Simulation summary

When O/Ru(0001) after exposure to 1000 L of O2 at 250 K is calculated with kinetic Monte Carlo on BEEF-vdW (VASP), the oxygen surface coverage is 0.80 ML.
We ran kinetic Monte Carlo on r²SCAN (our DFT code) on O/W(110) after exposure to 100 L of O2 at 300 K and found that its oxygen surface coverage is 0.77 ML.
We ran kinetic Monte Carlo on BEEF-vdW (Quantum ESPRESSO, hop ceiling: 10) on oxygen on a monolayer of Ru on Pt(111), after 30 L of O2 at 400 K and found that its oxygen surface coverage is 0.71 ML.
When O/Rh(111) after exposure to 30 L of O2 at 300 K is calculated with kinetic Monte Carlo on r²SCAN (VASP), the oxygen surface coverage is 0.33 ML.